First-principles data

At the r2SCAN+U level, VTcF6 [Fm-3m] shows a calculated smallest direct band-gap energy E_g,dir of 0.93 eV.
According to HSEsol, the thallium platinum chloride Tl₂PtCl₆ [Fm-3m, cubic] has a calculated smallest direct band-gap energy E_g,dir of 2.75 eV, a calculated electronic band gap E_g with SOC included of 2.71 eV, a ρ of 5.89 g/cm3 and a formation energy with respect to competing phases of -93 meV per atom. Measurements on Tl2PtCl6 (Fm-3m) find a density of 5.76 g/cm³ (290 K).
According to HSE, the rubidium sodium yttrium oxide RbNaY₂O₄ [P2/m, monoclinic] has a calculated smallest direct band-gap energy E_g,dir of 5.10 eV.
At the HSE level, the rubidium thallium oxide RbTlO₂ [R-3m, rhombohedral] shows a calculated smallest direct band-gap energy E_g,dir of 2.24 eV.
According to r2SCAN+U, the rubidium cobalt oxide Rb₃Co₄O₈ [P1, triclinic] has a calculated smallest direct band-gap energy E_g,dir of 1.23 eV.
At the HSE level, NbTeBr₃ [P2/c, monoclinic] shows a calculated smallest direct band-gap energy E_g,dir of 1.66 eV.
According to HSE, the thallium calcium iodide TlCaI₃ [Pnma, orthorhombic] has a calculated smallest direct band-gap energy E_g,dir of 4.13 eV.
At the HSE level, KNH₂ [P2₁/m, monoclinic] shows a calculated smallest direct band-gap energy E_g,dir of 3.58 eV.
At the HSEsol level, NaInTeSe [I2₁2₁2₁, orthorhombic] shows a calculated smallest direct band-gap energy E_g,dir of 2.22 eV, a calculated electronic band gap E_g with SOC included of 2.06 eV, a ρ of 4.32 g/cm3 and a formation energy with respect to competing phases of 18 meV per atom.
At the r²SCAN level, EuTiTaO6 [Cm] shows a calculated smallest direct band-gap energy E_g,dir of 0.46 eV.
According to HSE, the strontium cadmium hafnium oxide SrCdHf₂O₆ [Pmc2₁, orthorhombic] has a calculated smallest direct band-gap energy E_g,dir of 4.70 eV.
At the r²SCAN level, Tl₂IrS₂Cl [P2₁/m, monoclinic] shows a calculated smallest direct band-gap energy E_g,dir of 0.66 eV.
According to HSE, RbTl₂SbF₆ [Fm-3m, cubic] has a calculated smallest direct band-gap energy E_g,dir of 3.28 eV.
At the HSE level, the manganese iron fluoride MnFeF₄ [I4₁md, tetragonal] shows a calculated smallest direct band-gap energy E_g,dir of 3.72 eV.
According to HSE06+D3, the bismuth gallium oxide BiGaO₃ [Cm, monoclinic] has a calculated smallest direct band-gap energy E_g,dir of 4.07 eV, a calculated electronic band gap E_g with SOC included of 3.04 eV, a ρ of 8.62 g/cm3 and a formation energy with respect to competing phases of 21 meV per atom.
According to HSE, the rubidium thallium antimonide Rb₂TlSb [Fm-3m, cubic] has a calculated smallest direct band-gap energy E_g,dir of 1.17 eV and a calculated electronic band gap E_g with SOC included of 0.43 eV.
According to HSE, AgSH [Fdd2] has a calculated smallest direct band-gap energy E_g,dir of 3.23 eV.
At the HSE level, the magnesium manganese sulfide MgMnS₂ [P222₁, orthorhombic] shows a calculated smallest direct band-gap energy E_g,dir of 3.36 eV.
According to HSE, Cs₂NbSBr₅ [I4mm, tetragonal] has a calculated smallest direct band-gap energy E_g,dir of 2.54 eV and a ρ of 3.97 g/cm3.
According to HSE, the thallium silver indium telluride Tl₂Ag₃InTe₄ [P4₂/mcm, tetragonal] has a calculated smallest direct band-gap energy E_g,dir of 0.37 eV.
According to r²SCAN, the sodium manganese selenide Na₂MnSe₄ [I-42d, tetragonal] has a calculated smallest direct band-gap energy E_g,dir of 0.73 eV.
At the HSE level, the rubidium copper oxide RbCuO [I4/mmm, tetragonal] shows a calculated smallest direct band-gap energy E_g,dir of 2.74 eV.
According to r2SCANh, CuSO₄ [C2/c, monoclinic] has a calculated smallest direct band-gap energy E_g,dir of 3.42 eV and a ρ of 3.47 g/cm3. As measured, CuSO4 (chalcocyanite, Pnma) has a density of 3.89 g/cm³ (calculated from the cell, X-ray cell).
At the HSE level, the cesium lead chloride CsPbCl₃ [I4/mcm, tetragonal] shows a calculated smallest direct band-gap energy E_g,dir of 2.93 eV.
According to HSE, KLiI2 [I-42d] has a calculated smallest direct band-gap energy E_g,dir of 4.42 eV.
According to HSE, BPO₄ [C222₁, orthorhombic] has a calculated smallest direct band-gap energy E_g,dir of 8.91 eV, a ρ of 2.79 g/cm3 and a formation energy with respect to competing phases of 18 meV per atom. In experiments on BPO4 (high-cristobalite type, I-4), the density is 2.76 g/cm³ (flotation).
According to r2SCAN+U+rVV10, FeBr₂F [Immm, orthorhombic] has a calculated smallest direct band-gap energy E_g,dir of 1.52 eV.
At the HSE level, the lithium magnesium germanide Li₂MgGe [F-43m, cubic] shows a calculated smallest direct band-gap energy E_g,dir of 1.88 eV.
At the HSE level, the lithium magnesium nitride Li₄MgN₂ [R3m, rhombohedral] shows a calculated smallest direct band-gap energy E_g,dir of 3.39 eV.
At the HSE level, thorianite (ThO₂) shows a calculated smallest direct band-gap energy E_g,dir of 6.22 eV. As measured, it has a band gap of 5.5 eV (approximate).
At the HSE level, the potassium vanadium oxide K₃VO₄ [I-43m, cubic] shows a calculated smallest direct band-gap energy E_g,dir of 5.52 eV.
According to HSE, ZnMn2Se3 [Imm2] has a calculated smallest direct band-gap energy E_g,dir of 2.94 eV.